Computed values

the gas-phase reaction Si(NHEt)(OMe)3 → Si(OMe)3 + NHEt | r2SCAN-D4//PBE0-D3(BJ) (remark: not checked against measurements) | bond-breaking enthalpy at 298 K: 419.4 kJ/mol
gas-phase reaction IrH(PF3)4 → Ir(PF3)4 + H | PBE0-D3(BJ) (remark: not checked against measurements) | bond-breaking enthalpy at 298 K: 338.4 kJ/mol | reaction entropy at 298 K and 1 bar: 146 J/(mol K)
the gas-phase reaction Ni(acac)2 → Ni(acac) + acac, acac: acetylacetonato | CCSD(T)//PBE0-D3(BJ) (remark: not checked against measurements; a ground state's spin is unsure) | bond-breaking enthalpy at 298 K: 380.6 kJ/mol
gas-phase reaction SbMe3 → SbMe2 + Me | PBE0-D3(BJ) | bond-breaking enthalpy at 298 K: 244.5 kJ/mol | reaction entropy at 298 K and 1 bar: 161 J/(mol K)